{"formula": "TiNbAu₈", "sg": "P4/m", "xc": "DFT-r2SCAN", "remark": "doubtful", "volume [Å³ per atom]": 17.2}
{"formula": "Ca₃PbH₂", "sg": "Cmcm", "xc": "SevenNet-l3i5 (machine-learned potential)", "shear modulus (Hill average) [GPa]": 18.20, "Young's modulus (Hill average) [GPa]": 46.22, "Poisson's ratio (Hill average)": 0.270, "longitudinal speed of sound in a polycrystal [km/s]": 3.803, "transverse speed of sound in a polycrystal [km/s]": 2.135, "elastic Debye temperature [K]": 249.3}